Computed values

Within PBEsol ΔSCF on r2SCAN+rVV10 geometries, a surface O atom (bonded to Hf, and to Al of the adsorbate; 0.1 Å above the adsorbate-free surface's top heavy atom) beside the adsorbed product of the step O-H* + O-AlMe(OiPr)* → (O)2Al(OiPr)* + CH4 (earlier: AlMe2(OiPr) monomer binds at O-H and loses Me as CH4) on hydroxylated m-HfO2(-111) slab with 2.3 singly coordinated and 2.3 bridge-bonded OH groups per nm² of surface (surface coverage 0.76 nm⁻²) (remark: its lab check passed, but had no case like this; the product may have lower forms) is found to have an O 1s core ionization energy (relative to the vacuum level of the surface with no adsorbate, calibrated using one experimental peak) of 534.70 eV and an O 1s BE shift from the substrate signal of -0.65 eV.